Calculated properties

| Formula | Symmetry | Case | Method | Density of states within about 0.2 eV of the Fermi energy [states/eV per atom] | Strain energy [meV atom⁻¹] | Tangential stress [GPa] |
|---|---|---|---|---|---|---|
| Hf2WAl2Ga | C2/m, #12 | under +6.75% shear between [001] and [010] | HISS+SOC | 0.429 | 26.00 | 7.141 |